Simulation summary

| compound | space group | case | experiment | functional | remark | result |
|---|---|---|---|---|---|---|
| Ca2MgO2I2 | C2/m | - | - | PBEsol+D3(BJ) | - | m_e* 0.32 m_0 |
| Ir5Au | Cmmm | biaxially strained by +1% in the (100) plane | - | CHGNet 0.3.0 (machine-learned potential) | - | total energy per atom referenced to zero strain 1.880 meV atom⁻¹; avg. in-plane stress (+ = tension) 1.806 GPa |
| TiTa5Al2 | P-4m2 | using the TiMo5Al2 cell parameters | - | AM05 | - | density of states within about 0.2 eV of the Fermi energy 1.200 states/eV per atom |
| La2Sb | I4/mmm | - | band gap = 0 eV (a metal, no gap) | r2SCAN | - | computed energy band gap 0.00 eV |
| scandium polonide | P63/mmc | - | - | PBEsol | without LO-TO splitting | highest phonon wavenumber at q = 0 (without LO–TO splitting) 194 1/cm |
| hexagonal iron monogermanide | P6/mmm | under uniaxial strain of -1.5% in the [0001] direction | unstrained FeGe (hexagonal, P6/mmm): a = 4.997 Å | r2SCAN | - | a 4.998 Å; c-axis length 4.050 Å; theoretical density 7.304 g/cm3; average nearest-neighbor distance 2.489 Å; distance from iron to the closest atom in its first coordination shell 2.486 Å; longest Fe–neighbour distance in the first coordination sphere 2.499 Å |
| Lu2SbBi | R-3m | - | - | r2SCAN | - | E_f -1.07 eV/atom |
| Ag2SnSiTe4 | P1 | under uniaxial strain of +1.5% in the [010] direction | - | PBEsol | - | longest Te–neighbour distance in the first coordination sphere 3.221 Å; average transverse strain -0.497 % |